DFT results

compound, symmetry, system, method, remark, result
CdMnTe₂, R3m, -, PET-OMat-S (machine-learned potential), not the ground state, lowest optical phonon at the zone centre (negative if imaginary) 31.51 cm⁻¹
As₄Ga₈NP₃, R3m, -, r²SCAN, -, bulk modulus 83 GPa
vacancy-ordered double perovskite Br₆K₂Pt, -, -1.5% biaxial strain in the (001) plane, HSE06@PBE, -, calculated smallest direct gap 1.710 eV
ordered VW₀.₅Mo₀.₅S₄, P6̄m2, -, r²SCAN, -, calculated band gap 0.00 eV
ordered Cd₀.₂₅Zn₀.₇₅S₀.₅Te₀.₅, P4̄m2, +1.6% biaxial strain in the (001) plane, GGA-PBE, -, "hole mass (harmonic mean over directions) 0.220 m_e; energy relative to the unstrained cell 2.146 meV/atom; mean in-plane stress, positive in tension 0.979 GPa"
cubic MoO₃Sr, Pm3̄m, -, PW91, -, density of states within about 0.2 eV of the Fermi level 0.379 states/eV per atom
O₄TiV, Pmn2₁, +0.5% biaxial strain in the (001) plane, GGA-PBE, -, density of states within about 0.4 eV of the Fermi level 0.340 states/eV per atom; spin polarisation near the Fermi level 95.24 %; largest spin moment on one atom 0.974 μB
ordered HfS₀.₂₅Se₁.₇₅, -, 2D slab, GGA-PBEsol, -, electron affinity 5.07 eV